First-principles data

When a surface Mo atom (bonded to H and 10 Mo, and to Si of the adsorbate; 0.1 Å above the adsorbate-free surface's top heavy atom; one of 5 alike) beside reacted trisilylamine (split into H7NSi3 (on Mo) and 2 × H (on Mo)) on bare Mo(110) (coverage 0.89 per nm²) is calculated with r2SCAN on r2SCAN+rVV10 geometries (remark: other products may be lower), the atoms-in-molecules (AIM) charge on Mo in the ground state is 0.14 e, the Bader charge on Mo in the core-hole state, including the charge of the hole is -0.33 e and the peak-to-peak variation of the initial-state molybdenum 3d5/2 shift among like atoms is 0.26 eV.